Rh3ReW2 (P2/m) / r2SCAN / rigidity modulus: 171 GPa / Young's modulus E: 436 GPa
H7ONGe2I6 (R3) / r2SCAN+rVV10 / rigidity modulus: 5 GPa / Young's modulus E: 12 GPa
Cu3Mg16O19 (P1) / r2SCAN+U / rigidity modulus: 107 GPa / Young's modulus E: 265 GPa
Zn3Cu3CaN (I4/mmm) / r2SCAN / rigidity modulus: 49 GPa / Young's modulus E: 128 GPa
CuHf2B3 (P-3m1) / r2SCAN / rigidity modulus: 133 GPa / Young's modulus E: 325 GPa
ordered Zn2Ga0.5Al2.5Se6 (P1) / r2SCAN+rVV10 / rigidity modulus: 22 GPa / Young's modulus E: 56 GPa
copper chromite (I41/amd) / r2SCAN+U / rigidity modulus: 83 GPa / Young's modulus E: 216 GPa
zinc silicon arsenide (P-4m2) / r2SCAN / rigidity modulus: 48 GPa / Young's modulus E: 119 GPa
Pt2PdBa (P63/mmc) / r2SCAN / rigidity modulus: 46 GPa / Young's modulus E: 122 GPa
HgN2O6 (Pa-3) / r2SCAN+D4 / rigidity modulus: 8 GPa / Young's modulus E: 23 GPa
Cr9Si2O15(CH3)2(BO3) (P3) / r2SCAN+U+rVV10 / rigidity modulus: 26 GPa / Young's modulus E: 61 GPa
Sr4Th8Sn3Bi4Sb5 (P63mc) / r2SCAN+rVV10 / rigidity modulus: 30 GPa / Young's modulus E: 77 GPa
β-Pd3Nb (Pmmn) / r2SCAN / rigidity modulus: 85 GPa / Young's modulus E: 224 GPa
PbTa2N2Cl6 (C2/m) / r2SCAN+rVV10 / rigidity modulus: 21 GPa / Young's modulus E: 51 GPa
Al3Ga8Ca12Si12AsN36 (P1) / r2SCAN / rigidity modulus: 90 GPa / Young's modulus E: 229 GPa
Hf5Sc2RbN8 (R-3m) / r2SCAN / rigidity modulus: 127 GPa / Young's modulus E: 312 GPa